Within HSE06 hybrid DFT, an O vacancy near the interface of SiO2 on the polar faces of 4H-SiC (0.7 Å into the amorphous SiO2 from interface 2, the C face, (000-1), of 4H-SiC against SiO2) (remark: one site in one model; one charge is only metastable; the defect moves or rebonds away from this site; this method missed its lab check) is found to have a defect level (0/-2) above E$_V$ of 4H-SiC of 3.61 eV and a defect level (-1/-2) above E$_V$ of 4H-SiC of 3.26 eV.

V_Si near the Al$_2$O$_3$/4H-SiC(0001) interface (1.4 Å into the 4H-SiC from interface 2, the C face, (000-1), of 4H-SiC against Al2O3, at a site bonded to 4 C) was studied in r2SCAN meta-GGA (remark: one site in one model; a metastable level in HSE06; the defect moves or rebonds away from this site; includes a wider rearrangement of the stack; not converged with the cell's size; the same calculation in HSE06 missed its lab check), where its defect level (+2/+1) above E$_V$ of 4H-SiC equals 2.55 eV.